First-principles data

compound & space group & system & method & remark & result \\
\hline
Ga3B5N6As2 & Pmm2 & on the lattice of Al3B5N6As2 & vdW-DF-cx & - & electronic density of states near the Fermi level (within about 0.4 eV) 0.214 states/eV per atom \\
MnRh$_2$Ge$_4$ & P4/mmm & - & BEEF-vdW & - & electronic density of states near the Fermi level (within about 0.4 eV) 0.637 states/eV per atom \\
MnPd$_8$ & I4/mmm & AFM, alternating (001) planes & GGA-PBEsol & - & electronic density of states near the Fermi level (within about 0.4 eV) 1.281 states/eV per atom; largest single-site spin moment (m$_{max}$) 3.882 μB \\
TaMnSe$_5$ & P2$_1$/m & - & rVV10 & not the ground state & electronic density of states near the Fermi level (within about 0.4 eV) 0.406 states/eV per atom; spin polarisation in the vicinity of the Fermi level 21.84 %; largest single-site spin moment (m$_{max}$) 3.428 μB \\